First-principles data

With GGA-PBEsol, we obtain for a Sb atom occupying a Si lattice site in ordered Si0.5Ge0.5 (P4122, no. 91) (1 of 32 replaced) (remark: doubtful) a substitution energy of 0.8 eV.
Calculations on Ti substituting for Al (site 3 of 3) in MoAl5 (P6322) (1 in 30) with GGA-PBEsol yield a substitution energy of 0.0 eV.
With rev-vdW-DF2, we obtain for As substituting for Sb in SrCdSbBr (R-3m) (1 in 8) a substitution energy of -0.2 eV.
With GGA-PBEsol, we obtain for Mg substituting for Ti in TiPtPd (Pnma) (1 in 8) a substitution energy of 0.8 eV.
Calculations on a Zr atom occupying a Co lattice site in CoSn2 (cobalt distannide) (I4/mcm, no. 140) (1 of 8 replaced) with AM05 (remark: doubtful: it includes the strain energy of another functional's geometry) yield a substitution energy of 0.2 eV.
Calculations on a Zr atom occupying a Ta lattice site in Ca2Ta2O7 (calcium pyrotantalate) (C2/m, no. 12) (1 of 6 replaced) with r²SCAN yield a substitution energy of 2.2 eV.
With r²SCAN, we obtain for Co substituting for Ni in PtPdNi2Si2 (P4mm) (1 in 8) a substitution energy of 0.3 eV.
With GGA-PBEsol, we obtain for an Ac atom occupying a Ba lattice site in BaY2O4 (barium yttrium oxide) (Cmcm, no. 63) (1 of 4 replaced) a substitution energy of -0.2 eV.
With r2SCAN+SOC, we obtain for a Tl atom occupying an In lattice site in Mg2La3In (C2/m, no. 12) (1 of 4 replaced) (remark: doubtful: it includes the strain energy of another functional's geometry) a substitution energy of 0.1 eV.
With DFT-LDA, we obtain for an In atom occupying a Pd lattice site (11-fold site) in Ca2Pd6Ga (C2/m, no. 12) (1 of 24 replaced) (remark: doubtful: it includes the strain energy of another functional's geometry) a substitution energy of -0.3 eV.
Calculations on a Sb atom occupying an As lattice site in Rh2Ni2AsP (P4mm, no. 99) (1 of 4 replaced) with GGA-PBEsol yield a substitution energy of 0.7 eV.
Calculations on an Al atom occupying a Zn lattice site (next to 8 Ca) in Ca6AuZn5 (C2/m, no. 12) (1 of 15 replaced) with PET-MAD-S 1.6 (machine-learned potential) yield a substitution energy of 0.1 eV.
Calculations on a Sb atom occupying a Sn lattice site in ScAgSn (P63mc, no. 186) (1 of 12 replaced) with r²SCAN yield a substitution energy of 0.0 eV.
Calculations on a H atom occupying a N lattice site (site 6 of 6) in HfZr4NbN6 (P3m1, no. 156) (1 of 18 replaced) with TM (remark: doubtful: it includes the strain energy of another functional's geometry) yield a substitution energy of 1.9 eV.
Calculations on an In atom occupying an Ir lattice site (8-fold site) in Ti2FeIr2PdAl2 (P-4m2, no. 115) (1 of 8 replaced) with rev-vdW-DF2 (remark: doubtful: it includes the strain energy of another functional's geometry) yield a substitution energy of 3.3 eV.
With rVV10, we obtain for a Nb atom occupying a Te lattice site (6-fold site) in Te4O9 (R-3, no. 148) (1 of 8 replaced) a substitution energy of -5.3 eV.
Calculations on a Si atom occupying a C lattice site in Hf4ZrC4 (I4/m, no. 87) (1 of 16 replaced) with r²SCAN yield a substitution energy of 3.0 eV.
Calculations on P substituting for S (next to 2 Sn and 1 Ti) in ZrTiSn2S8 (P2/m) (1 in 16) with PET-OMAD-S (machine-learned potential) (remark: doubtful: it includes the strain energy of another functional's geometry) yield a substitution energy of 2.1 eV.
With BLYP, we obtain for Y substituting for Sr in orthorhombic SrSnO3 (Pnma) (1 in 8) (remark: doubtful: it includes the strain energy of another functional's geometry) a substitution energy of -1.6 eV.
With MACE-MPA-0 (machine-learned potential), we obtain for a C atom occupying a N lattice site (site 1 of 3) in InGa5N3As3 (P3m1, no. 156) (1 of 12 replaced) a substitution energy of 2.0 eV.
With DFT-LDA, we obtain for a P atom occupying a N lattice site (site 2 of 7) in YSc5AlN7 (Cm, no. 8) (1 of 14 replaced) (remark: doubtful: it includes the strain energy of another functional's geometry) a substitution energy of 3.4 eV.
Calculations on an As atom occupying an Al lattice site (next to 4 Al and 8 Ni) in Ni5Al3 (Cmmm, no. 65) (1 of 12 replaced) with PET-OMat-S (machine-learned potential) yield a substitution energy of 1.1 eV.
Calculations on V substituting for Cr in Y2CrFe (R3m) (1 in 7) with MACE-MPA-0 (machine-learned potential) yield a substitution energy of -0.1 eV.
Calculations on a Li atom occupying an Ir lattice site in NbIr (P4/mmm, no. 123) (1 of 16 replaced) with GGA-PBEsol yield a substitution energy of 1.7 eV.